Simulation summary

Cu3AsS4 (P-43m) (+1% uniaxial strain along [110]) was studied in PET-OMat-S (machine-learned potential), where its lowest optical phonon at the zone centre (negative if imaginary) equals 75.66 cm⁻¹.

BeTe (F-43m) (-2.25% uniaxial strain along [110]) was studied in HSE, where its lowest optical phonon at the zone centre (negative if imaginary) equals 476.2 cm⁻¹.